DFT results

baddeleyite-type HfO2, La on the Hf site next to a Cu interstitial defect, spin magnetic moments of 0 and 1 μB in charge states 0 and -1, respectively, metastable in charge state 0
functional: DD-r2SCAN
remark: one charge is never the lowest (negative U); such values missed their lab check
E_abs for electron photoemission to the conduction band from q = -1 (vertical): 2.24 eV